Computed values

compound	symmetry	case	theory	result
orthorhombic SrCO<sub>3</sub>	Imm2, orthorhombic	C-site B, 1 of 8 replaced	r2SCAN meta-GGA	net magnetic moment of the simulation cell (spin only) 1 μ_B; highest spin moment of any atom 0.297 μ_B
(001) orthorhombic Y<sub>2</sub>GeSb surface	Cmcm, orthorhombic	4.1 Å thin film	DFT-LDA	E<sub>vac</sub> − E<sub>CBM</sub> 3.5 eV